First-principles data

Q: What does r²SCAN + dilute-defect thermodynamics give for an Al-on-Zr antisite (Al_Zr) in Zr-Al compound ZrAl [Cmcm, no. 63] (remark: not checked against measurements)?
A: The effective defect formation energy in the stoichiometric compound at low temperature is 1.34 eV.

Q: What does DFT (PBEsol) give for the band of the O-H stretch of hydrogen-bonded OH bonded to Si (one mode per cell) at the reacting site after the step O-H* + RuCp2 → O-Ru(C5H5)* + CpH on α-cristobalite SiO2(101) with 4.9 single silanols per nm² (1.6 nm² cell) (remark: not checked against measurements; the product may have lower forms)?
A: The surface-normal component of the infrared intensity per cell is 30 km/mol.

Task: estimate the r²SCAN-D4//PBE0-D3(BJ) result for the gas-phase reaction MnI2 → MnI + I.
Answer: BDE_298 309.1 kJ/mol

Task: estimate the r²SCAN on HSE06 geometries result for Mo on Hf's site in monoclinic HfO2 [P21/c] (charge -3, spin 1/2, about C1 symmetry) (remark: this charge is never the stable one).
Answer: combined contribution of all hafnium atoms to the net spin magnetisation -0.11 electrons, combined contribution of all molybdenum atoms to the net spin magnetisation 0.98 electrons and combined contribution of all oxygen atoms to the net spin magnetisation 0.13 electrons

Q: What does ωB97X-D3(BJ) give for gaseous GaClI⁻ (singlet, anion of: chloroiodogallium)?
A: The Ga–Cl distance is 2.342 Å, the Ga–I distance is 2.748 Å and the angle between the Ga–Cl and Ga–I bonds is 99 degrees.

Task: estimate the r²SCAN+rVV10 result for a stack of amorphous Al2O3 on monolayer WSe2 (interface 2) (remark: one small model of the interface; the same calculation in HSE06 missed its lab check).
Answer: valence band offset (VBM of monolayer WSe2 less that of amorphous Al2O3) 1.53 eV and conduction band offset (CBM of amorphous Al2O3 less that of monolayer WSe2) 1.36 eV

Q: What does LAK on r²SCAN+rVV10 geometries give for 2H-phase WS2 (P63/mmc) with 4.17% Ta-for-W substitution (dopant concentration 7.7×10²⁰ cm⁻³) (bulk layered crystal, periodic array of neutral dopants, at the undoped r2SCAN+rVV10 lattice, no spin-orbit coupling) (remark: the same calculation in HSE06 missed its lab check)?
A: The optical mass m_opt of the pristine host in the rigid-band approximation (RBA) at equivalent hole doping is 0.776 m₀ and the unscreened ħω_p (undoped host, rigid bands, same hole concentration) is 1.17 eV.

Q: What does optB88-vdW//rev-vdW-DF2 give for loss of one I atom from adsorbed SiBrI to the surface, forming SiBr* and I*, on Si-terminated WSi2(112) in the tetragonal phase (remark: not checked against measurements)?
A: The energy of reaction with all species adsorbed separately is -0.29 eV.

Q: What does r²SCAN + defect scattering theory give for Ca vacancy in CaSi2 [R-3m] (remark: not checked against measurements)?
A: The average residual resistivity per at.% over crystal directions, dilute limit is 39.7 μΩ cm per at.%, the specific residual resistivity along the a axis (dilute limit) is 36.2 μΩ cm per at.% and the specific residual resistivity along the c axis (dilute limit) is 46.6 μΩ cm per at.%.

Q: What does HSE06 ΔSCF on r²SCAN+rVV10 geometries give for a surface Zn atom (bonded to 3 O, and to N of the adsorbate; 1.6 Å below the adsorbate-free surface's top heavy atom) beside intact adsorbed aniline on hydroxylated w-ZnO(0001) with a bridging OH coverage of 5.6 nm⁻² (coverage 0.92 per nm²) (remark: the slab has an unscreened polarization field; the slab's own field lowers the top's lines by roughly 0.2 eV against the substrate's; its calibration, in a metal, may not carry over; a bond of the surface opens)?
A: The binding energy E_b of the zinc 2p3/2 level with respect to the vacuum level of the surface without adsorbates (calibrated to one measured line) is 1024.28 eV.

Q: What does DFT (PBEsol) give for off-center Cl on the Al site in Cu-Al compound Cu2Al3 [P-3m1, no. 164] (the 2d Al site) (remark: not checked against measurements)?
A: The defect formation energy relative to the lowest-energy Cl site at the Cu-rich limit where a native defect becomes spontaneous is 0.00 eV, the defect formation energy relative to the lowest-energy Cl site at the Al-rich limit where a native defect becomes spontaneous is 0.63 eV and the E_f − E_f,min for Cl sites at mid-range chemical potentials is 0.30 eV.

Q: What does RPBE//rev-vdW-DF2 give for CH3F on the (111) surface of molybdenum (remark: the same calculation in rev-vdW-DF2 missed its lab check)?
A: The ΔE_ads (negative for stable adsorption) is -0.03 eV and the E_form (ref. CH4(g), HF(g), H2(g)) is 1.18 eV.